Computed values

- TaMoS3Te (Imm2), neutral Ta-on-Mo antisite, 24-atom cell: r2SCAN+rVV10 avg. 1NN radial relaxation around the defect (+ outward, − inward) 0.021 Å, maximum host-atom displacement 0.103 Å
- monoclinic Ni6In2SnSb (No. 3), lead on the indium site (site 2 of 2), 1 of 6 replaced: r2SCAN lattice constant a 4.160 Å, unit-cell edge length b 7.200 Å, c 5.160 Å, ⟨d_NN⟩ (dopant site, 8-fold coordination) 2.721 Å, lattice volume change on a per-atom basis 0.544 %
- NpTe (Fm-3m): PBEsol V/N 28.4 A^3/atom
- hexagonal Ta2CN (No. 187), (11-20) surface, film thickness 4.5 Å: HSE06 (remark: doubtful: it includes the strain energy of another functional's geometry) γ_surf 3.17 J/m^2
- Fe13SnGe2 (P4/mmm): r2SCAN ΔH_f 0.00 eV atom⁻¹
- tetragonal Pd5HgSe (No. 123), neutral vacancy on the palladium sublattice (12-fold site), supercell size: 28 atoms: r2SCAN-L electronic density of states near the Fermi level (within about 0.4 eV) 0.418 states/eV per atom
- rhombohedral Zr6InC (No. 148), nitrogen on the carbon site, 1 of 4 replaced: PBEsol electronic density of states near the Fermi level (within about 0.4 eV) 0.995 states/eV per atom
- hexagonal ordered Sc1.5Al0.5N (No. 194): LDA electronic density of states near the Fermi level (within about 0.4 eV) 0.396 states/eV per atom